Simulation summary

Task: estimate the r2SCAN+rVV10 result for orthorhombic molybdenum(III) iodide [Pmmn].
Answer: bulk modulus 13 GPa

Q: What does r2SCAN+rVV10 give for orthorhombic magnesium zirconium nitride (Mg₃Zr₄N₇) [Cmmm]?
A: The density is 5.57 g/cm³, the energy above competing phases is 3 meV/atom, the cohesive energy is 6.23 eV/atom and the states at Fermi level is 0.08 per eV per atom.